Simulation summary

crystal, space group, functional, "E_onset (direct absorption, α = 1/μm) [eV]", calculated E_onset − Eg [eV], "E_onset (direct absorption, α = 10/μm) [eV]", 589 nm absorption coefficient due to k-conserving transitions [per μm], photovoltaic efficiency limit of a 0.5 μm film from direct optical transitions [%]
arsenic dioxide (AsO2), Pc, r²SCAN+rVV10 shifted to the HSE06 gap, 5.16, 0.20, 5.40, 0.00, 0.0